Simulation summary

PET-MAD-S 1.6 (machine-learned potential) predicts that monoclinic Sn2Ge2SeS2Te [Pm, No. 6] (remark: doubtful: it includes the strain energy of another functional's geometry) has an energy of mixing from Sn2Ge2Se3Te and Sn2Ge2S3Te in the Pm structure of 8.813 meV/atom.
DFT-PBEsol predicts that monoclinic Sn2Ge2Se2STe [Pm, No. 6] (remark: doubtful: it includes the strain energy of another functional's geometry) has an energy of mixing from Sn2Ge2Se3Te and Sn2Ge2S3Te in the Pm structure of -0.910 meV/atom.